With PBE0-D3(BJ) on r²SCAN+rVV10 geometries, we obtain for one H2 molecule in amorphous phase of Al₂SiO₅ (passing through a ring of 2 Al, 3 Si and 5 O at one periodic cell's bottleneck, centred 1.64 Å from the nearest atom of the undisturbed structure, closest contact 2.00 Å between H of the gas and O of the glass) (remark: not checked against measurements; a learned potential made the glass) an activation energy for permeation, from the gas phase to the top of the easiest path through the glass of 1.24 eV and a bottleneck energy of the easiest diffusion path through the glass, relative to the most stable site of 1.24 eV. With r²SCAN+rVV10, we obtain for one H2 molecule in PSG with a 1:8 P:Si atomic ratio (modeled as Si₃₂P₄O₇₄) (passing through a ring of 9 Si, 1 P and 10 O at one periodic cell's bottleneck, centred 2.29 Å from the nearest atom of the undisturbed structure, closest contact 2.24 Å between H of the gas and O of the glass) (remark: not checked against measurements; the glass is a bond-switching model) an activation energy for permeation, from the gas phase to the top of the easiest path through the glass of 0.25 eV, a bottleneck energy of the easiest diffusion path through the glass, relative to the most stable site of 0.39 eV and a zero-point energy correction to the permeation barrier of 0.13 eV. With PBE0-D3(BJ) on r²SCAN+rVV10 geometries, we obtain for one Cl2 molecule in amorphous phase of SiO₂ (bottleneck geometry for a single cell: centre to nearest atom of the empty glass 2.13 Å, ring composition 9 Si and 9 O, shortest guest–glass separation Cl···O 2.70 Å) (remark: not checked against measurements; a learned potential made the glass) an activation energy for permeation, from the gas phase to the top of the easiest path through the glass of 1.41 eV and a bottleneck energy of the easiest diffusion path through the glass, relative to the most stable site of 2.00 eV. With rev-vdW-DF2 on r²SCAN+rVV10 geometries, we obtain for one CO2 molecule in organosilicate glass (SiCOH) with one methyl group to three Si (modelled as Si30C10O55H30) (remark: not checked against measurements; the glass is a bond-switching model; in some cells one of the path's saddles is unconfirmed, so the barrier may be too low) a median permeation barrier over 5 cells (highest point on the lowest-barrier path through the glass, relative to the free gas) of 0.38 eV and an overall diffusion barrier along the optimal minimum-energy path (MEP) through the glass, referenced to the lowest-energy site (5-cell median) of 0.73 eV. With r²SCAN on r²SCAN+rVV10 geometries, we obtain for one H2O molecule in amorphous SiO₂ with one OH group per six Si atoms (Si₃₆O₇₅H₆ model) (bottleneck geometry for a single cell: centre to nearest atom of the empty glass 2.25 Å, ring composition 7 Si and 7 O, shortest guest–glass separation H···O 1.62 Å) (remark: not checked against measurements; the glass is a bond-switching model; a lower path may be missing) an activation energy for permeation, from the gas phase to the top of the easiest path through the glass of 0.53 eV and a bottleneck energy of the easiest diffusion path through the glass, relative to the most stable site of 1.19 eV. Calculations on one NO molecule in amorphous organosilica (SiCOH) with a quarter of its siloxane linkages replaced by Si-CH₂-Si (represented by Si₃₂C₁₆O₄₈H₃₂) (at the bottleneck of a single glass model, ring made of 7 Si, 1 C and 6 O, centered 2.06 Å from the nearest atom of the undeformed glass, closest gas–glass pair O–H at 2.13 Å) with r²SCAN+rVV10 (remark: not checked against measurements; the glass is a bond-switching model; the search can miss sites where the gas takes an electron or reacts) yield an activation energy for permeation, from the gas phase to the top of the easiest path through the glass of 0.76 eV, a bottleneck energy of the easiest diffusion path through the glass, relative to the most stable site of 1.12 eV and a zero-point energy correction to the permeation barrier of 0.05 eV. Calculations on one N2 molecule in carbon-doped oxide (SiCOH) with one CH3 per Si (amorphous Si₂₂C₂₂O₃₃H₆₆ model) (at the limiting aperture of a single model cell, centered 1.94 Å from the closest atom of the undeformed glass, with a nearest contact of 2.44 Å from diffusant N to network H) with r²SCAN on r²SCAN+rVV10 geometries (remark: not checked against measurements; the glass is a bond-switching model; what the saddle joins is unconfirmed; a lower path may be missing; the top is approximate, as no saddle converged) yield an activation energy for permeation, from the gas phase to the top of the easiest path through the glass of 0.42 eV and a bottleneck energy of the easiest diffusion path through the glass, relative to the most stable site of 0.43 eV. With r²SCAN on r²SCAN+rVV10 geometries, we obtain for one CH4 molecule in H-containing amorphous SiOCN (11 at.% H, simulated as Si₄₀O₄₀N₁₈C₁₀H₁₄) (at one cell's bottleneck, in a ring of 9 Si, 2 C, 4 N and 3 O atoms, centred 1.66 Å from the nearest atom of the undisturbed glass, closest contact H to H 1.79 Å) (remark: not checked against measurements; the glass is a bond-switching model) an activation energy for permeation, from the gas phase to the top of the easiest path through the glass of 1.81 eV and a bottleneck energy of the easiest diffusion path through the glass, relative to the most stable site of 1.91 eV.